Simulation summary

1. monoclinic Pb4SSe2Te (C2/m, no. 12): TASK (remark: doubtful) hole eff. mass (directional harmonic avg.) 0.172 m0
2. monoclinic SnZr2S6 (C2/m, no. 12): TASK hole eff. mass (directional harmonic avg.) 1.021 m0